{"compound": "silanol-terminated SiO2 (α-cristobalite, (101) face) with 4.9 single ≡Si–OH sites per nm²", "system": "C atom (in C4H10O2Sb; bonded to 2 H, O and C; C-O 1.44 Å, C-C 1.51 Å) of the adsorbed product of the step O-H* + Sb(OEt)3 → O-Sb(OEt)2* + EtOH, at a coverage of 0.61/nm²", "method": "r²SCAN+rVV10", "remark": "the product may have lower forms", "C–H bond length [Å]": 1.10, "Δz above the uppermost heavy atom of the adsorbate-free surface [Å]": 2.1}